Simulation summary

Crystal  Space group  Case  Method  Remark  Result
trigonal MgTiTeO$_{6}$  P$\bar{3}$1c, No. 163  holes  HSE06 with spin–orbit coupling  -  Seebeck coefficient at 900 K (doping 1e+18 per cm³) 889 μV/K; Seebeck coefficient at 900 K (doping 1e+19 per cm³) 691 μV/K; Seebeck coefficient at 900 K (doping 1e+20 per cm³) 492 μV/K; Seebeck coefficient at 900 K (doping 1e+21 per cm³) 294 μV/K
breyite (monocalcium silicate)  -  holes  HSE06 with spin–orbit coupling  -  Seebeck coefficient at 900 K (doping 1e+18 per cm³) 766 μV/K; Seebeck coefficient at 900 K (doping 1e+19 per cm³) 567 μV/K; Seebeck coefficient at 900 K (doping 1e+20 per cm³) 368 μV/K; Seebeck coefficient at 900 K (doping 1e+21 per cm³) 164 μV/K
CaBi2SnO6  R3  holes  r²SCAN with spin–orbit coupling  The holes are so heavy that they may hop rather than move in bands, which the calculation assumes  Seebeck coefficient at 900 K (doping 1e+18 per cm³) 862 μV/K; Seebeck coefficient at 900 K (doping 1e+19 per cm³) 664 μV/K; Seebeck coefficient at 900 K (doping 1e+20 per cm³) 465 μV/K; Seebeck coefficient at 900 K (doping 1e+21 per cm³) 268 μV/K
orthorhombic MgTiN$_{2}$  Pnma, No. 62  conduction electrons  r²SCAN with spin–orbit coupling  The undoped crystal's own electrons and holes change the coefficient by 10 μV/K or more up to 10¹⁸ per cm³ at 900 K, and the second set's often at heavier doping and lower temperature too. Those values hang on the gap, and on giving electrons and holes the same relaxation time. r2SCAN usually makes a gap too narrow. HSE06 gives these bands a gap of 1.65 eV  Seebeck coefficient at 900 K (doping 1e+18 per cm³) -524 μV/K; Seebeck coefficient at 900 K (doping 1e+19 per cm³) -447 μV/K; Seebeck coefficient at 900 K (doping 1e+20 per cm³) -255 μV/K; Seebeck coefficient at 900 K (doping 1e+21 per cm³) -97 μV/K
triclinic RbSbBrF$_{3}$  P$\bar{1}$, No. 2  holes  r²SCAN with spin–orbit coupling  The holes are so heavy that they may hop rather than move in bands, which the calculation assumes  Seebeck coefficient at 900 K (doping 1e+18 per cm³) 790 μV/K; Seebeck coefficient at 900 K (doping 1e+19 per cm³) 592 μV/K; Seebeck coefficient at 900 K (doping 1e+20 per cm³) 393 μV/K; Seebeck coefficient at 900 K (doping 1e+21 per cm³) 191 μV/K
orthorhombic LaYZr$_{2}$O$_{7}$  Imma, No. 74  conduction electrons  r²SCAN with spin–orbit coupling  -  Seebeck coefficient at 900 K (doping 1e+18 per cm³) -621 μV/K; Seebeck coefficient at 900 K (doping 1e+19 per cm³) -423 μV/K; Seebeck coefficient at 900 K (doping 1e+20 per cm³) -232 μV/K; Seebeck coefficient at 900 K (doping 1e+21 per cm³) -71 μV/K
SrHBr  P4/nmm  electrons  r²SCAN with spin–orbit coupling  -  Seebeck coefficient at 900 K (doping 1e+18 per cm³) -566 μV/K; Seebeck coefficient at 900 K (doping 1e+19 per cm³) -369 μV/K; Seebeck coefficient at 900 K (doping 1e+20 per cm³) -186 μV/K; Seebeck coefficient at 900 K (doping 1e+21 per cm³) -87 μV/K
NaHgCl3  Pnma  electrons  r²SCAN with spin–orbit coupling  -  Seebeck coefficient at 900 K (doping 1e+18 per cm³) -569 μV/K; Seebeck coefficient at 900 K (doping 1e+19 per cm³) -372 μV/K; Seebeck coefficient at 900 K (doping 1e+20 per cm³) -184 μV/K; Seebeck coefficient at 900 K (doping 1e+21 per cm³) -47 μV/K
trigonal Sr$_{3}$Al$_{3}$NbSi$_{2}$O$_{14}$  P321, No. 150  holes  HSE06 with spin–orbit coupling  -  Seebeck coefficient at 900 K (doping 1e+18 per cm³) 814 μV/K; Seebeck coefficient at 900 K (doping 1e+19 per cm³) 615 μV/K; Seebeck coefficient at 900 K (doping 1e+20 per cm³) 417 μV/K; Seebeck coefficient at 900 K (doping 1e+21 per cm³) 217 μV/K
chalcopyrite zinc germanium diarsenide  -  conduction electrons  r²SCAN with spin–orbit coupling  The undoped crystal's own electrons and holes change the coefficient by 10 μV/K or more up to 10¹⁸ per cm³ at 900 K, and the second set's often at heavier doping and lower temperature too. Those values hang on the gap, and on giving electrons and holes the same relaxation time. r2SCAN usually makes a gap too narrow. HSE06 gives these bands a gap of 0.96 eV  Seebeck coefficient at 900 K (doping 1e+18 per cm³) -364 μV/K; Seebeck coefficient at 900 K (doping 1e+19 per cm³) -288 μV/K; Seebeck coefficient at 900 K (doping 1e+20 per cm³) -198 μV/K
tetragonal Sr$_{4}$PtTi$_{3}$O$_{12}$  P4/m, No. 83  conduction electrons  HSE06 with spin–orbit coupling  -  Seebeck coefficient at 900 K (doping 1e+18 per cm³) -618 μV/K; Seebeck coefficient at 900 K (doping 1e+19 per cm³) -420 μV/K; Seebeck coefficient at 900 K (doping 1e+20 per cm³) -231 μV/K; Seebeck coefficient at 900 K (doping 1e+21 per cm³) -101 μV/K
monoclinic Ag$_{2}$SiS$_{3}$  Cc, No. 9  holes  r²SCAN with spin–orbit coupling  -  Seebeck coefficient at 900 K (doping 1e+18 per cm³) 802 μV/K; Seebeck coefficient at 900 K (doping 1e+19 per cm³) 604 μV/K; Seebeck coefficient at 900 K (doping 1e+20 per cm³) 405 μV/K; Seebeck coefficient at 900 K (doping 1e+21 per cm³) 206 μV/K
monoclinic SrCaLaBiO$_{6}$  Pc, No. 7  conduction electrons  HSE06 with spin–orbit coupling  -  Seebeck coefficient at 900 K (doping 1e+18 per cm³) -670 μV/K; Seebeck coefficient at 900 K (doping 1e+19 per cm³) -473 μV/K; Seebeck coefficient at 900 K (doping 1e+20 per cm³) -283 μV/K; Seebeck coefficient at 900 K (doping 1e+21 per cm³) -129 μV/K
monoclinic arsenic(III) telluride  -  holes  r²SCAN with spin–orbit coupling  The undoped crystal's own electrons and holes change the coefficient by 10 μV/K or more up to 10¹⁹ per cm³ at 600 K and up to 10²⁰ at 900 K, and the second set's often at heavier doping and lower temperature too. Those values, of which some even have their sign reversed, hang on the gap, and on giving electrons and holes the same relaxation time. r2SCAN usually makes a gap too narrow. HSE06 gives these bands a gap of 0.58 eV  Seebeck coefficient at 900 K (doping 1e+18 per cm³) -109 μV/K; Seebeck coefficient at 900 K (doping 1e+19 per cm³) 48 μV/K; Seebeck coefficient at 900 K (doping 1e+20 per cm³) 268 μV/K; Seebeck coefficient at 900 K (doping 1e+21 per cm³) 127 μV/K
C14H6AgN7O3  Cm  p-type transport  HSE06 with spin–orbit coupling  -  Seebeck coefficient at 900 K (doping 1e+18 per cm³) 722 μV/K; Seebeck coefficient at 900 K (doping 1e+19 per cm³) 524 μV/K; Seebeck coefficient at 900 K (doping 1e+20 per cm³) 324 μV/K; Seebeck coefficient at 900 K (doping 1e+21 per cm³) 111 μV/K
Sr2ZnPN  P21/m  holes  r²SCAN with spin–orbit coupling  -  Seebeck coefficient at 900 K (doping 1e+18 per cm³) 604 μV/K; Seebeck coefficient at 900 K (doping 1e+19 per cm³) 415 μV/K; Seebeck coefficient at 900 K (doping 1e+20 per cm³) 222 μV/K; Seebeck coefficient at 900 K (doping 1e+21 per cm³) 50 μV/K